First-principles data

Crystal & Symmetry & System & Functional & Remark & Result \\
\hline
rhombohedral RbAlIn2I6 (rubidium aluminum indium iodide) & R3 & - & MACE-MPA-0 (machine-learned potential) & - & lowest optical phonon frequency at Γ (imaginary shown as negative) 17.33 cm-1 \\
hexagonal magnesium silicide & P-62m & - & PBEsol & - & lowest optical phonon frequency at Γ (imaginary shown as negative) 129.8 cm-1 \\
orthorhombic In3Ga2AlP6 (indium gallium aluminum phosphide) & Pmm2 & - & PET-OMat-S (machine-learned potential) & - & lowest optical phonon frequency at Γ (imaginary shown as negative) 51.36 cm-1; isotropic average of the lattice thermal conductivity tensor at room temperature 27.49 W/mK; mean phonon thermal conductivity κ_ph at room temperature, excluding phonon-isotope scattering 27.83 W/mK \\
tetragonal barium tritelluride & P-42_1m & - & PBEsol & - & lowest optical phonon frequency at Γ (imaginary shown as negative) 23.53 cm-1 \\
rhombohedral Ba2OsBiO6 (barium osmium bismuth oxide) & R-3 & at 6 GPa & HISS & not the ground state & lowest optical phonon frequency at Γ (imaginary shown as negative) 38.69 cm-1 \\
Y2Ni2Ga & Immm & -1.5% biaxial strain in the (001) plane & r2SCAN & - & lowest optical phonon frequency at Γ (imaginary shown as negative) 124.8 cm-1 \\
orthorhombic SrNiGeZn2 & Cmcm & - & HSE06 & - & lowest optical phonon frequency at Γ (imaginary shown as negative) 43.03 cm-1 \\
CsRbH2Cl4 & I422 & - & vdW-DF3-opt2 & - & lowest optical phonon frequency at Γ (imaginary shown as negative) 32.97 cm-1 \\
cubic Ir-Pd-Cu-Al compound IrPdCuAl & F-43m & - & SOGGA11 & - & lowest optical phonon frequency at Γ (imaginary shown as negative) 140.5 cm-1 \\
orthorhombic Eu-Sc-Zn compound EuScZn4 & Pmmm & - & PBEsol & - & lowest optical phonon frequency at Γ (imaginary shown as negative) 91.32 cm-1 \\
triclinic TeSe3O & P1 & - & HSE06 & - & lowest optical phonon frequency at Γ (imaginary shown as negative) 31.66 cm-1 \\
rhombohedral Zn5HgS4Te2 & R3 & - & r2SCAN & - & lowest optical phonon frequency at Γ (imaginary shown as negative) 40.44 cm-1 \\
In3Al2GaSb6 & P31m & +1.5% biaxial strain in the (0001) plane & PBEsol & - & lowest optical phonon frequency at Γ (imaginary shown as negative) 33.91 cm-1 \\
monoclinic Ga2Ag2SeSTe2 & C2 & +1% biaxial strain in the (001) plane & HSE06 & - & lowest optical phonon frequency at Γ (imaginary shown as negative) 29.75 cm-1 \\
Sn2Ge2Se3Te & Pm & - & r2SCAN+rVV10 & - & lowest optical phonon frequency at Γ (imaginary shown as negative) 32.08 cm-1 \\
Cd3Be3S2Se4 & P3m1 & - & r2SCAN & - & lowest optical phonon frequency at Γ (imaginary shown as negative) 25.90 cm-1 \\